Simulation summary

r2SCAN meta-GGA predicts that an In atom (bonded to 5 O; 3.45 Å from the defect) at interstitial H (charge -1; as H on metal; nearest metals In at 1.8 Å, Ga at 2.4 Å, In at 2.6 Å, In at 3.2 Å and Zn at 3.4 Å) in amorphous phase of In-Ga-Zn-O with 2:1:1 cation stoichiometry (remark: such values missed their lab check, which had only other elements; a learned potential made the glass; usually not the lowest form at this charge; includes a lasting rearrangement of the glass) has a ¹¹⁵In quadrupole coupling C_Q (eQV_zz/h) of -139 MHz and a quadrupolar asymmetry parameter η$_Q$ of 0.48.
rev-vdW-DF2 predicts that freestanding 1T-ZrSe$_2$ monolayer with one Se adatom (remark: such values missed their lab check) has a (2+/0) thermodynamic transition level above the valence band edge of -0.52 eV, a (2+/0) thermodynamic transition level below the conduction band edge of 0.98 eV, an ε(+2/0) − E$_{vac}$ of -6.28 eV, a (0/2-) thermodynamic transition level above the valence band edge of 0.71 eV, a (0/2-) thermodynamic transition level below the conduction band edge of -0.25 eV and an ε(0/-2) − E$_{vac}$ of -5.05 eV.
HSE06 + Boltzmann transport with a constant mean free path predicts that LaIr2Si2 (I4/mmm) (r2SCAN structure) (remark: not checked against measurements) has an orbital magnetoresistance with the field perpendicular to the current (three-axis average, field × mean free path = 100 T nm) of 0.33 %, an orbital magnetoresistance with the field perpendicular to the current (three-axis average, field × mean free path = 1000 T nm) of 15 %, a longitudinal orbital MR (three-axis average, field × mean free path = 100 T nm) of 0.18 % and a longitudinal orbital MR (three-axis average, field × mean free path = 1000 T nm) of 12 %.
r2SCAN meta-GGA predicts that an H atom (neighbours Zn at 1.67 Å (which has 4 O); nearest O at 2.22 and 2.55 Å) with the most spin in its sphere at interstitial H (charge 0; as H on metal; nearest metals Zn at 1.7 Å, Zn at 2.3 Å, Ga at 2.9 Å, Ga at 3.2 Å and Ga at 3.3 Å) in amorphous phase of In-Ga-Zn-O with 3:2:1 cation stoichiometry (remark: a learned potential made the glass; the structure isn't a minimum in HSE06; this form is never the stable one in HSE06) has a one-third of the trace of the ¹H hyperfine tensor of 812 MHz, a smallest-magnitude principal value of the ¹H hyperfine tensor of 809 MHz, a ¹H HFCC (intermediate-magnitude principal component) of 812 MHz and a ¹H hyperfine interaction along the principal axis of strongest coupling of 815 MHz.
DD-RSH-CAM predicts that a Mn-on-Ga substitution (Mn$_{\mathrm{Ga}}$) in GaN (remark: this method missed its lab check on levels) has an emission FWHM at 300 K for electron capture in charge state 0 of 0.55 eV.
harmonic transition-state theory on RPBE//rev-vdW-DF2 gives splitting of MoO$_2$(CH$_3$)I* into co-products MoO$_2$I* and CH$_3$* on the (321) face of molybdenum (remark: only an estimate, as no saddle converged) a log10 k$_f$(200 °C) in s⁻¹ of 7.7, a log10 k$_f$(300 °C) in s⁻¹ of 8.8, a log10 k$_f$(400 °C) in s⁻¹ of 9.5 and a log10 of the reverse reaction rate per site in s⁻¹ at unit coverages and 300 °C of 5.2.
r²SCAN+rVV10 predicts that GaN (wurtzite), Zn content 8.33% and Si content 8.33% of cation sites ((0001) thin film under +2% biaxial strain, one quasirandom Ga$_{40}$Zn$_4$Si$_4$N$_{48}$ supercell) has a mean Born effective charge of N, ⊥ c of -2.66 e and a mean Z*$_{33}$ of N (3 ∥ c) of -2.77 e.
r²SCAN+rVV10 predicts that the reaction Hf(NMe2)4 → Hf(NMe2)3* + NMe2* (Hf(NMe2)4 = tetrakis(dimethylamido)hafnium) at a full inhibitor layer of ethanol (bound by EtOH → C2H5O* + ½ H2; 4.7 per nm²), less one molecule per cell, on clean Cu(111) surface (slab cell with a surface area of 1.48 nm²) (remark: an unconfirmed saddle; the inhibitors move aside, over an unknown barrier) has an atoms-in-molecules (AIM) charge of the reacting Hf atom at the transition state of 2.45 e and an atoms-in-molecules (AIM) charge of the reacting N atom at the transition state of -1.13 e.
RPBE//rev-vdW-DF2 predicts that splitting of chemisorbed CH$_3$N(CH$_3$)CH$_2$CH(CH$_2$)O into adsorbed CH$_3$N(CH$_3$)CH$_2$CHCH$_2$ and an oxygen adatom on Al-terminated θ-CuAl$_2$(001) (remark: the surface itself rearranges) has an activation energy (E$_a$) relative to the adsorbed reactant state of 0.39 eV.
r²SCAN+rVV10 predicts that a surface N atom (bonded to 3 Si, and to W of the adsorbate; 1.5 Å below the adsorbate-free surface's top heavy atom) beside intact adsorbed WF6 on a-Si$_3$N$_4$ with 4.3 NH$_2$ sites and 4.3 NH sites per nm² of surface (surface concentration Γ = 0.86 nm⁻²) (remark: one small patch, and a learned potential made the glass; the surface is metastable, as it has a lower form; partly dissociated, with a bond stretched by over 18%) has a smallest bond length d(N–Si) of 1.80 angstrom, a largest bond length d(N–Si) of 1.90 angstrom and a N–W bond length to the adsorbate of 2.18 angstrom.
rev-vdW-DF2 gives P/RuSi(110) with mixed Ru/Si termination (CsCl-type) (lateral cell area: 0.97 nm²) an eΦ at an adsorbate coverage of 16.5 per nm² of 4.75 eV and a layer-averaged Bader charge of the adsorbates at a surface density of 16.5 nm⁻² of -0.13 e.
ωB97X-D3(BJ) gives gaseous Mo(MeCp)(CO)2(NO)⁻ (doublet, anion of: dicarbonyl(methylcyclopentadienyl)(nitrosyl)molybdenum) a Hirshfeld partial charge on molybdenum of 0.32 e, a Hirshfeld (stockholder) charge of the MeCp moiety of -0.34 e, a Hirshfeld partial charge on each coordinated CO of -0.29 e, a Hirshfeld charge on the nitrosyl ligand of -0.39 e, a spin population (Hirshfeld) of the molybdenum atom of -0.05 and a Hirshfeld spin population on the MeCp ligand of 0.04.
HSE06 on r²SCAN+rVV10 geometries predicts that layered hexagonal (held flat) GaN with La on 16.7% of the cation sites (clamped to the wurtzite phase's (0001) plane at +3% biaxial strain, one quasi-random Ga40La8N48 cell) (remark: this method missed its lab check) has a theoretical energy band gap (counting any defect levels) of 2.30 eV.
r2SCAN meta-GGA predicts that the Σ5 (310)[001] symmetric tilt grain boundary in β-Sn (remark: this method missed its lab check; r2SCAN puts another bulk phase lower; a lower structure may exist; may depend on the cell's size; the boundary is a wide layer) has a σ$_{GB}$ (grain boundary energy) of 0.269 J m⁻² and an interfacial excess volume per unit area of 0.30 angstrom.
HSE06 on r²SCAN geometries gives an O atom (bonded to 2 In and 2 Zn; 3.44 Å from the defect) at an O vacancy holding one H (charge -1; as H on metal; the missing O was bonded to 2 In and 2 Zn; nearest metals In at 1.7 Å, Zn at 1.9 Å, Zn at 2.0 Å, Zn at 2.6 Å and Zn at 3.3 Å) in amorphous In-Ga-Zn oxide (In:Ga:Zn = 1:1:2) (remark: such values missed their lab check; a learned potential made the glass; it may ionize in a larger cell; metals trap two of the electrons, and in HSE06 such forms are almost never as stable as charge +1; includes a lasting rearrangement of the glass) a nuclear quadrupole coupling constant C_Q of ¹⁷O of 3.09 MHz.
DFT-LDA predicts that ZrO$_2$ in the monoclinic P21/c phase (on a (001) polar-phase template at +3% epitaxial strain, each phase in its own minimum-energy orientation) (remark: not checked against measurements) has a short lattice constant of the pseudocubic cell of 5.067 angstrom, an intermediate pseudocubic lattice parameter of 5.167 angstrom and a longest pseudocubic lattice parameter of 5.370 angstrom.